Calculated properties

PBEsol gives a neutral O-site vacancy (V_O) in rutile-type chromium(IV) oxide (calculated in a cell of 24 atoms) a density of states N(E) averaged over approximately EF ± 0.4 eV of 0.359 states/eV per atom, a spin polarisation near the Fermi level of 95.19 %, a net spin magnetisation per cell of 18 Bohr magnetons and a maximum local spin moment of 1.808 Bohr magnetons. WC predicts that Mg4In8Sb3As in Cm (remark: doubtful) has a density of states N(E) averaged over approximately EF ± 0.4 eV of 0.334 states/eV per atom. PBE gives β1-Cu3Al (remark: doubtful: the k-mesh, or the interpolation on it, may be too coarse) a density of states N(E) averaged over approximately EF ± 0.4 eV of 0.266 states/eV per atom. rev-vdW-DF2 gives a Bi dopant on a Hf site (Bi_Hf) in ordered Hf0.5Zr0.5N in #164 (site fraction 1/8) a density of states N(E) averaged over approximately EF ± 0.4 eV of 0.260 states/eV per atom. PBE gives ordered Si0.875Ge0.125 in #146 a density of states N(E) averaged over approximately EF ± 0.4 eV of 0.125 states/eV per atom and a mixing energy relative to Si and Ge in the Ia-3 structure of 10.69 meV per atom. PBEsol gives Pb substituting for Ga in InGaAsSb in P3m1 (1 in 9) a density of states N(E) averaged over approximately EF ± 0.4 eV of 0.186 states/eV per atom. PBE gives Ge1 Ni1 Ru3 Si1 in #31 a density of states N(E) averaged over approximately EF ± 0.4 eV of 0.829 states/eV per atom. PBE+D4 gives fcc indium metal a density of states N(E) averaged over approximately EF ± 0.4 eV of 0.439 states/eV per atom. PBE predicts that ordered PtNiGa1.5Al1.5 in #6 has a density of states N(E) averaged over approximately EF ± 0.4 eV of 0.242 states/eV per atom. PBE+D3(BJ) predicts that a neutral Cu-on-Mg antisite (Cu_Mg) in Cu2 Mg1 in #227 (calculated in a cell of 24 atoms) has a density of states N(E) averaged over approximately EF ± 0.4 eV of 0.365 states/eV per atom. PBEsol predicts that CSi9 in I-4m2 has a density of states N(E) averaged over approximately EF ± 0.4 eV of 0.073 states/eV per atom. revPBE gives a neutral single vacancy (V_Co) in cobalt metal in #225 (calculated in a cell of 27 atoms) a density of states N(E) averaged over approximately EF ± 0.4 eV of 1.142 states/eV per atom, a spin polarisation near the Fermi level of -63.72 %, a net spin magnetisation per cell of 41.75 Bohr magnetons and a maximum local spin moment of 1.688 Bohr magnetons. GFN1-xTB (tight binding) predicts that C1 Si3 in #115 (biaxially strained by +1.2% in the (001) plane) has a density of states N(E) averaged over approximately EF ± 0.4 eV of 0.193 states/eV per atom. PBEsol predicts that a neutral Sn-site vacancy (V_Sn) (site 2 of 5) in ordered Si0.5Sn0.5 in #8 (calculated in a cell of 30 atoms) has a density of states N(E) averaged over approximately EF ± 0.4 eV of 0.241 states/eV per atom. PBE predicts that ordered MoS0.5Se0.75Te0.75 in #6 has a density of states N(E) averaged over approximately EF ± 0.4 eV of 0.355 states/eV per atom. PBEsol gives O substituting for N (site 1 of 2) in Zr2TiN3 in Immm (16.7% O) a density of states N(E) averaged over approximately EF ± 0.4 eV of 0.398 states/eV per atom. PBE gives WN in P63mc a density of states N(E) averaged over approximately EF ± 0.4 eV of 0.670 states/eV per atom. r²SCAN predicts that Al2CoCu in P4/mmm has a density of states N(E) averaged over approximately EF ± 0.4 eV of 0.417 states/eV per atom. PBEsol predicts that a vanadium dopant on a Si site (site 3 of 3) in C2 Si1 Ta1 in #156 (site fraction 1/9) has a density of states N(E) averaged over approximately EF ± 0.4 eV of 0.316 states/eV per atom. PBEsol predicts that ordered AgAsS1.5TeSe0.5 in #8 has a density of states N(E) averaged over approximately EF ± 0.4 eV of 0.242 states/eV per atom. PBE predicts that a neutral Ti-site vacancy (V_Ti) (next to 6 C) in C1 N1 Ti2 in #166 (calculated in a cell of 32 atoms) has a density of states N(E) averaged over approximately EF ± 0.4 eV of 0.285 states/eV per atom. PBE gives ordered Zr5Al0.5Ga0.5Sn3 in #162 a density of states N(E) averaged over approximately EF ± 0.4 eV of 0.624 states/eV per atom. PBE gives a neutral C-site vacancy (V_C) in tungsten hemicarbide in #60 (calculated in a cell of 24 atoms) a density of states N(E) averaged over approximately EF ± 0.4 eV of 0.497 states/eV per atom. BLYP gives Hf substituting for Zr in D019 ZrNi3 in P63/mmc (25% Hf) a density of states N(E) averaged over approximately EF ± 0.4 eV of 0.349 states/eV per atom. r²SCAN gives a Sn dopant on a Mo site (Sn_Mo) (site 2 of 3) in Mo1 N2 Ta1 in #143 (site fraction 1/9) a density of states N(E) averaged over approximately EF ± 0.4 eV of 0.448 states/eV per atom. PBEsol predicts that a Cd dopant on an Ag site (Cd_Ag) (site 1 of 3) in Ag3 Cu3 Sn2 in #6 (8.33% Cd doping) has a density of states N(E) averaged over approximately EF ± 0.4 eV of 0.256 states/eV per atom. r²SCAN gives a neutral Ag vacancy (site 2 of 2) in Ag in C2/m (27-atom cell) a density of states N(E) averaged over approximately EF ± 0.4 eV of 0.248 states/eV per atom. SCAN predicts that Nb4W8TaMo in Amm2 has a density of states N(E) averaged over approximately EF ± 0.4 eV of 0.484 states/eV per atom. PBE+D3(BJ) gives Bi substituting for Se (next to 3 Sn) in TiSnSe4 in P-3m1 (25% Bi) a density of states N(E) averaged over approximately EF ± 0.4 eV of 0.452 states/eV per atom. r²SCAN gives C5 Ge3 Si7 Sn1 in #8 a density of states N(E) averaged over approximately EF ± 0.4 eV of 0.111 states/eV per atom, a G_VRH of 78.86 GPa, a Hill-averaged Young's modulus of 196.1 GPa, a highest zone-center phonon frequency of the computed cell of 703.1 cm-1, a Poisson's ratio νH in the Hill approximation of 0.243 and a longitudinal acoustic velocity (polycrystalline average) of 7.409 km/s. PBEsol predicts that a Bi dopant on a Se site (Bi_Se) in a sheet of Nb1 S1 Se1 (site fraction 1/12) (remark: doubtful: the average over energy may be far from the value at the Fermi level itself, and can even change the other way) has a density of states N(E) averaged over approximately EF ± 0.4 eV of 0.643 states/eV per atom. PBEsol predicts that Ag2 Ge2 Sr1 in #139 has a density of states N(E) averaged over approximately EF ± 0.4 eV of 0.318 states/eV per atom.